Calculated properties

NiRhF₆ (No. 149) by r2SCAN+U → ∂Eg/∂p -0.4 meV/GPa, calculated change in band gap per unit volumetric strain 0.03 eV, calculated logarithmic volume derivative of the minimum direct bandgap 0.03 eV, logarithmic volume derivative of the magnetic moment 0.00, hydrostatic bulk modulus 81.9 GPa